{"compound": "adsorbate-free W (110) facet", "system": "surface W atom (bonded to H and 10 W, and to 2 C of the adsorbate; 0.1 Å above the adsorbate-free surface's top heavy atom; one of 2 alike) beside the adsorbed product of the step ZnEt* → Zn* + Et* (earlier: ZnEt2 dissociates at its bond to Et), surface coverage 0.88 nm⁻²", "method": "r²SCAN ΔSCF on r²SCAN+rVV10 geometries", "remark": "its lab check passed, but had no case like this; the product may have lower forms", "EB(W 4f7/2) (EF = 0, calibrated to one experimental line) [eV]": 31.36, "W 4f7/2 binding energy shift relative to the substrate peak [eV]": -0.03, "W 4f7/2 CLS in the initial-state approximation, relative to the substrate peak [eV]": 0.03, "relaxation contribution to the W 4f7/2 chemical shift with respect to the substrate peak [eV]": -0.06}